Calculated properties

MnFe2Pt (I4/mmm, #139), lattice fixed to that of MnFe2Ni | r2SCAN (remark: doubtful: it relaxed to a cell whose proportions differ from the given one's by over 8%; without LO-TO splitting) | highest zone-center phonon frequency: 338 cm⁻¹
RbCdIrCl6 (P312, #149) | PBEsol | mean electronic relative permittivity: 3.220 | long-wavelength refractive index (mean over directions): 1.794 | birefringence (extraordinary less ordinary index): -0.236
ZrVMo (P3m1) | r2SCAN | volume: 17.0 Å³ per atom
AuAgCu (I4mm, #107) | LDA | density of states within about 0.2 eV of the Fermi level: 0.292 states/eV per atom | mean Fermi velocity: 10.60 10⁵ m/s